First-principles data

formula; system; functional; remark; molecular adsorption energy (negative if bound) [eV]
amorphous SiO₂ with 4.1 OH/nm²; "Mo(CO)6 adsorbed on a full inhibitor layer of CF3COOH (bound by CF3COOH + OH* → C2O2F3* + H2O; 3.4 per nm²), A = 1.45 nm² per cell"; r²SCAN+rVV10; "not checked against measurements; one patch of a glass that a learned potential made; the slab has a lower form"; -0.62